low-density a-InGaZnO4 model with ρ = 5.53 g·cm⁻³, Ga atom (neighbours O at 1.82, 1.84 and 1.87 Å; H at 1.62 Å; nearest metal Ga at 3.06 Å; 1.62 Å from the defect) at an O vacancy holding two H (charge +2; as one H on metal and a hydroxyl; the missing O was bonded to 3 In and 1 Ga; nearest metals Ga at 1.9 Å, In at 2.3 Å, In at 2.4 Å, In at 2.6 Å and In at 3.5 Å)
functional: HSE06 on r²SCAN geometries
remark: such values missed their lab check; a learned potential made the glass; includes a lasting rearrangement of the glass
nuclear quadrupole coupling constant C_Q of ⁷¹Ga: 7.9 MHz
electric field gradient asymmetry parameter: 0.45